First-principles data

ZrNbZn6 (Amm2) by SOGGA (remark: doubtful: it includes the strain energy of another functional's geometry) => heat of formation -0.2 eV atom⁻¹
Ag4CaBi2 (C2/m) by PET-MAD-S 1.6 (machine-learned potential) => heat of formation -0.2 eV atom⁻¹
TlPbBr3 (R-3c) by DFT-r2SCAN => heat of formation -1.1 eV atom⁻¹
Pt5Ru (Cmmm) by PET-OMat-S (machine-learned potential) => heat of formation 0.0 eV atom⁻¹
ordered BeAg2Si0.5Ge0.5Te4 (Amm2) by PET-MAD-S 1.6 (machine-learned potential) => heat of formation -0.2 eV atom⁻¹
HfVSn2S8 (P3m1), in the ferromagnetic phase by DFT (LDA) (remark: doubtful: it includes the strain energy of another functional's geometry) => heat of formation -1.0 eV atom⁻¹
HgCu3S3Te (P3m1) by DFT-HSE06 (remark: doubtful: it includes the strain energy of another functional's geometry) => heat of formation -0.1 eV atom⁻¹
HfZrTiTe6 (Cm) by r2SCAN+D3(BJ) => heat of formation -0.9 eV atom⁻¹
ordered SnS0.375Se0.5Te0.125 (P4/mmm) by SCAN => heat of formation -0.3 eV atom⁻¹
ordered Hf0.5Ti2.5Si2 (P4/m) by PET-OMat-S (machine-learned potential) => heat of formation -0.8 eV atom⁻¹
C4H20B4Cl2P2O6 (P-1) by DFT (LDA) (remark: doubtful: it includes the strain energy of another functional's geometry) => heat of formation -0.9 eV atom⁻¹
PtV2Te6 (C2/m) by DFT-r2SCAN (remark: doubtful: it includes the strain energy of another functional's geometry) => heat of formation -0.4 eV atom⁻¹